Calculated properties

## InAuI2 in C2/m
DFT-r2SCAN results
shortest Au–neighbor distance in the first coordination shell: 2.599 Å
distance from gold to the furthest atom in its first coordination sphere: 2.936 Å